PBE predicts that cobalt digermanide(10-10) surface [P-3m1] (5.3 Å slab) has a ⟨d_NN⟩ of 2.397 Å, a film thickness (nucleus to nucleus) of 3.669 Å and a minimum interatomic distance of 2.385 Å. PBEsol predicts that lanthanum orthotantalate(100) surface [I-4m2] (10.0 Å slab) has a ⟨d_NN⟩ of 2.003 Å, a film thickness (nucleus to nucleus) of 9.133 Å and a minimum interatomic distance of 1.770 Å. PBE predicts that WMoN2(100) surface [Pnnm] (4.9 Å slab) has a ⟨d_NN⟩ of 2.082 Å, a film thickness (nucleus to nucleus) of 3.685 Å and a minimum interatomic distance of 2.079 Å. PBEsol gives rock-salt zirconium mononitride(001) surface [Fm-3m] (11.4 Å slab) a ⟨d_NN⟩ of 2.231 Å, a film thickness (nucleus to nucleus) of 9.224 Å and a minimum interatomic distance of 2.166 Å. PBEsol gives RbTiPBr2(11-20) surface [P-6m2] (8.4 Å slab) a ⟨d_NN⟩ of 2.632 Å, a film thickness (nucleus to nucleus) of 8.225 Å and a minimum interatomic distance of 2.221 Å. PBE+D3(BJ) gives a freestanding sheet of BiSbS3 [P21/m] (2-layer stack) a ⟨d_NN⟩ of 2.666 Å, a vertical distance between the top and bottom atoms of 15.73 Å and an average spacing between adjacent layers of 9.166 Å. r2SCAN gives a freestanding sheet of Pb3Bi5SbTe12 a ⟨d_NN⟩ of 3.115 Å, a vertical distance between the top and bottom atoms of 11.33 Å, a lattice parameter along the a axis of 7.705 Å, a mean interatomic distance between bismuth and its 6 nearest neighbouring atoms of 3.174 Å and a mean interatomic distance between antimony and its 6 nearest neighbouring atoms of 3.125 Å. PBE gives the (0001) surface of hcp Ag [P63/mmc] (9.6 Å film) a ⟨d_NN⟩ of 2.922 Å, a film thickness (nucleus to nucleus) of 7.154 Å and a minimum interatomic distance of 2.916 Å. PBEsol predicts that CdPbSSe(11-20) surface [R3m] (4.1 Å slab) has a ⟨d_NN⟩ of 2.565 Å, a film thickness (nucleus to nucleus) of 2.256 Å and a minimum interatomic distance of 2.500 Å. PBEsol predicts that the (100) surface of Li2VAlO4 [Pmmn] (4.0 Å film) has a ⟨d_NN⟩ of 1.854 Å, a film thickness (nucleus to nucleus) of 2.346 Å and a minimum interatomic distance of 1.794 Å. PBE predicts that lithium gallium ditelluride(11-20) surface [R3m] (15.4 Å slab) has a ⟨d_NN⟩ of 2.604 Å, a film thickness (nucleus to nucleus) of 14.56 Å and a minimum interatomic distance of 2.489 Å. PBEsol predicts that a (10-10) film of K2RhF6 (about 10 Å thick, with Rb for the outermost K) has a ⟨d_NN⟩ of 2.110 Å, a vertical distance between the top and bottom atoms of 8.155 Å and a distance from a substituted site to the nearest host atom in the film of 2.762 Å. PBEsol gives BaAl4(100) surface [I4/mmm] (11.3 Å slab) a ⟨d_NN⟩ of 2.827 Å, a film thickness (nucleus to nucleus) of 9.230 Å and a minimum interatomic distance of 2.638 Å. PBEsol predicts that bcc elemental iron(110) surface [Im-3m] (7.9 Å slab) has a ⟨d_NN⟩ of 2.397 Å, a film thickness (nucleus to nucleus) of 5.882 Å and a minimum interatomic distance of 2.397 Å. LDA gives Co2NiSi6(001) surface [Immm] (22.5 Å slab) a ⟨d_NN⟩ of 2.281 Å, a film thickness (nucleus to nucleus) of 20.66 Å and a minimum interatomic distance of 2.243 Å. PBE predicts that a slab cut parallel to the (010) plane of MgZn3O4 (film thickness ca. 8 Å, Miller indices {110} in the underlying tetragonal lattice, Cd substitution at the outermost Zn positions) has a ⟨d_NN⟩ of 1.976 Å, a vertical distance between the top and bottom atoms of 7.245 Å and a distance from a substituted site to the nearest host atom in the film of 2.203 Å. PBEsol gives BeCo(110) surface [Pm-3m] (3.6 Å slab) a ⟨d_NN⟩ of 2.249 Å, a film thickness (nucleus to nucleus) of 2.243 Å and a minimum interatomic distance of 2.249 Å. PBEsol gives the (010) surface of IrAl3 [C2/m] (5.8 Å film) a ⟨d_NN⟩ of 2.525 Å, a film thickness (nucleus to nucleus) of 4.494 Å and a minimum interatomic distance of 2.515 Å. PBE predicts that NiCoPtAl3(110) surface [P4mm] (6.1 Å slab) has a ⟨d_NN⟩ of 2.495 Å, a film thickness (nucleus to nucleus) of 4.322 Å and a minimum interatomic distance of 2.411 Å. PBEsol gives omega-phase titanium(11-20) surface (9.0 Å slab) a ⟨d_NN⟩ of 2.636 Å, a film thickness (nucleus to nucleus) of 6.684 Å and a minimum interatomic distance of 2.555 Å. r2SCAN gives eta-AuSn4(110) surface [Ccce] (8.6 Å slab) a ⟨d_NN⟩ of 2.806 Å, a film thickness (nucleus to nucleus) of 7.400 Å and a minimum interatomic distance of 2.753 Å. PBE gives lanthanum copper oxytelluride(100) surface [P4/nmm] (8.4 Å slab) a ⟨d_NN⟩ of 2.419 Å, a film thickness (nucleus to nucleus) of 6.603 Å and a minimum interatomic distance of 2.225 Å. PBEsol predicts that a slab cut parallel to the (001) plane of barium monosilicide (roughly 10 Å in thickness, outermost Ba sites occupied by La) has a ⟨d_NN⟩ of 2.832 Å, a vertical distance between the top and bottom atoms of 8.183 Å and a distance from a substituted site to the nearest host atom in the film of 3.065 Å. PBEsol gives Ga2TeSe(11-20) surface [R-3m] (4.0 Å slab) a ⟨d_NN⟩ of 2.598 Å, a film thickness (nucleus to nucleus) of 2.821 Å and a minimum interatomic distance of 2.542 Å. PBEsol predicts that a slab cut parallel to the (11-20) plane of ScInN2 (roughly 8 Å in thickness, a {110} face of the cubic parent, outermost nitrogen substituted with antimony) has a ⟨d_NN⟩ of 2.326 Å, a vertical distance between the top and bottom atoms of 9.712 Å and a distance from a substituted site to the nearest host atom in the film of 2.766 Å. PBEsol predicts that aluminium nitride(11-20) surface (7.8 Å slab) has a ⟨d_NN⟩ of 1.841 Å, a film thickness (nucleus to nucleus) of 6.219 Å and a minimum interatomic distance of 1.792 Å. PBE gives the (11-20) surface of TaNbN2 [P-6m2] (7.4 Å film) a ⟨d_NN⟩ of 2.104 Å, a film thickness (nucleus to nucleus) of 5.922 Å and a minimum interatomic distance of 2.010 Å. PBEsol predicts that WMoGeSi3(110) surface [P4mm] (9.1 Å slab) has a ⟨d_NN⟩ of 2.536 Å, a film thickness (nucleus to nucleus) of 7.322 Å and a minimum interatomic distance of 2.481 Å. PBEsol predicts that NiAs-type chromium(II) telluride(10-10) surface [P63/mmc] (3.5 Å slab) has a ⟨d_NN⟩ of 2.748 Å, a film thickness (nucleus to nucleus) of 2.273 Å and a minimum interatomic distance of 2.748 Å. PBE predicts that beta-trisilicon tetranitride(0001) surface (4.4 Å slab) has a ⟨d_NN⟩ of 1.675 Å, a film thickness (nucleus to nucleus) of 3.610 Å and a minimum interatomic distance of 1.616 Å. PBEsol gives the (11-20) surface of Ti2NO [R-3m] (4.5 Å film) a ⟨d_NN⟩ of 2.012 Å, a film thickness (nucleus to nucleus) of 2.989 Å and a minimum interatomic distance of 1.992 Å. PBEsol gives the (11-20) surface of GaAlP2 [R3m] (9.6 Å film) a ⟨d_NN⟩ of 2.339 Å, a film thickness (nucleus to nucleus) of 8.116 Å and a minimum interatomic distance of 2.315 Å.